Simulation summary

Compound  Symmetry  Method  States at the Fermi level [per eV per atom]
AlCu6Hf  Pmm2  r2SCAN meta-GGA  0.37
B2 GaIr  -  r2SCAN meta-GGA  0.26
ZnIrNi6  P4/mmm  r2SCAN meta-GGA  0.78
ScAl2Ge2  P-3m1  r2SCAN meta-GGA  0.36